Computed values

Crystal & System & Method & Remark & Binding energy E$_{b}$ of the hafnium 4f7/2 level with respect to the vacuum level of the surface without adsorbates (calibrated to one measured line) [eV] \\
\hline
a-HfO$_{2}$ with OH coverage of 6.7 nm⁻² & surface Hf atom (bonded to 6 O, and to O of the adsorbate; 3.3 Å below the adsorbate-free surface's top heavy atom) beside intact adsorbed Si(OEt)4, 0.84 nm⁻² coverage & HSE06 ΔSCF on r2SCAN+rVV10 geometries & its lab check passed, but had no case like this; one small patch, and a learned potential made the glass; its calibration, in a metal, may not carry over; a bond of the surface opens; less sure for a transition metal in a compound & 21.00 \\